Simulation summary

ZrSiS [P4/nmm, tetragonal] / r2SCAN meta-GGA / formation energy: -1.36 eV/atom
K3TbF6 [P2_1/c, monoclinic] / DFT (PBE) / formation energy: -3.33 eV/atom
CsBe2(BO3)F2 [R32, rhombohedral] / r2SCAN meta-GGA / formation energy: -3.04 eV/atom
VF2 [P-3m1, trigonal] / r2SCAN+rVV10 / formation energy: -2.95 eV/atom
Ti3Sn [Fm-3m, cubic] / r2SCAN meta-GGA / formation energy: -0.26 eV/atom
CoRu2O6 [P-31m, trigonal] / r2SCAN+U+rVV10 / formation energy: -1.16 eV/atom
HgHfF6 [P4_2/m, tetragonal] / HSE06 hybrid DFT / formation energy: -3.02 eV/atom
ScMgB [P6_3/mmc, hexagonal], no spin / r2SCAN meta-GGA / formation energy: -0.45 eV/atom
MgThI5Br [P1, triclinic], no spin / r2SCAN+U / formation energy: -1.40 eV/atom
K2PdCl6 [I4/m, tetragonal] / DFT (PBE) / formation energy: -1.20 eV/atom; vs experimental value: K2PdCl6 (Fm-3m): formation enthalpy -1187 kJ/mol (single crystal, 298 K)
Eu2O3 [R-3c, rhombohedral] / r2SCAN meta-GGA / formation energy: -3.06 eV/atom; vs experimental value: Eu2O3 (Ia-3): formation enthalpy -393.9 kcal/mol (298 K)
NaBaInP2 [I-4m2, tetragonal] / HSEsol / formation energy: -0.66 eV/atom
LaAuGe [P6_3mc, hexagonal] / r2SCAN meta-GGA / formation energy: -0.98 eV/atom
Sc5OsPb3 [P6_3/mcm, hexagonal] / r2SCAN meta-GGA / formation energy: -0.54 eV/atom
Cu2ZnSiTe4 [I-42m, tetragonal] / HSE06+D3 / formation energy: -0.23 eV/atom
CdHfF6 [R-3, rhombohedral] / r2SCAN+U / formation energy: -3.48 eV/atom
KSmS2 [R-3m] / r2SCAN+rVV10 / formation energy: -2.18 eV/atom
Lu4Ir7Si6 [Im-3m, cubic] / r2SCAN meta-GGA / formation energy: -1.12 eV/atom
SbCl3F2 [I-4, tetragonal] / r2SCAN+D4 / formation energy: -1.53 eV/atom
Sr2FeRuO6 [I4/m, tetragonal] / r2SCAN+U / formation energy: -2.29 eV/atom
POI2Br [P-1, triclinic] / rev-vdW-DF2 / formation energy: -0.58 eV/atom
Au4Br3Cl [Cmm2, orthorhombic] / r2SCAN+D4 / formation energy: -0.17 eV/atom
BaHS(OH) [Pnma, orthorhombic] / r2SCAN+rVV10 / formation energy: -1.58 eV/atom
Rb7LiC48Cl8 [Pm, monoclinic] / r2SCAN+rVV10 / formation energy: -0.54 eV/atom